First-principles data

formula & method & W$_{sep}$ [J/m2] & d$_{min}$ (film–substrate) [Å] & interface dipole Δ [eV] \\
\hline
orthorhombic CaZrO$_{3}$(100)/cubic TlBr(110) & r2SCAN+rVV10 & 0.887 & 2.55 & 0.0797 \\